Calculated properties

α-cristobalite SiO2(101) with 2.4 OSiMe3 and 2.4 OH per nm², O atom (in O2S; bonded to S) of reacted SO2 (turned into CH3O2S (with CH3 from the slab, on Si)), coverage 0.61 per nm² / HSE06 ΔSCF on r²SCAN+rVV10 geometries (remark: not checked against measurements; one of several forms of this termination; other products may be lower) / chemical shift ΔEb of the oxygen 1s binding energy relative to oxygen bonded to sulfur in SO2 vapour -3.85 eV
reaction Ti(CH3)Cl3* + H* → Ti(CH3)Cl2* + HCl* on Si-terminated C54-TiSi2(111) precovered with 17.6 H per nm², cell cross-section 1.36 nm^2 / harmonic transition-state theory on rev-vdW-DF2 (remark: this method missed its lab check on clean surfaces' barriers; the surface itself rearranges; the layer rearranges into a higher form than its reference, and a lower one may exist; it may split as it lands; the layer has a lower arrangement that the search missed; the barrier may be far too high, as the path may not begin at the reactant's lowest pose; the search may have missed a lower arrangement of the layer; may include a further rebuilding of the surface; may be too fast, as any rise to the separated fragments isn't counted) / base-10 logarithm of the per-site forward rate constant in s⁻¹ at 200 °C and unit coverages -17.8 / base-10 logarithm of the per-site forward rate constant in s⁻¹ at 300 °C and unit coverages -12.2 / base-10 logarithm of the per-site forward rate constant in s⁻¹ at 400 °C and unit coverages -8.2
ordered Hf0.5Zr0.5O2 (Pc), Hf-site Ta (Ta_Hf), polar orthorhombic phase, Hf and Zr in alternate (001) planes, charge -1, spin 1, about C1 symmetry, nucleus: Ta with 7 O at 2.11 to 2.30 Å, part of the defect and with the most spin / PBEsol on HSE06 geometries (remark: transition-metal guests' couplings missed their lab check; much of the isotropic part may be the PAW potential's error; the PAW potential made test molecules' isotropic parts too large; the orbital term is left out, and may be large; the isotropic part lacks core polarization) / Fermi contact term of the ¹⁸¹Ta hyperfine coupling -233 MHz
the gas-phase dissociation CrCp(CO)2(NO) → CrCp(CO)2 + NO / PBE0-D3(BJ)//ωB97X-D3(BJ) (remark: not checked against measurements; the double hybrid and the other functionals disagree) / bond dissociation energy at 0 K 2.45 eV